First-principles data

Compound  Space group  Case  Method  Remark  Directionally averaged hole effective mass (harmonic mean) [m_e]
LuBiC3N6  R3  +2% biaxial strain in the (0001) plane  HSE06  doubtful  2.411
Ca₄Sb₂S  I4/mmm  -  AK13  -  0.513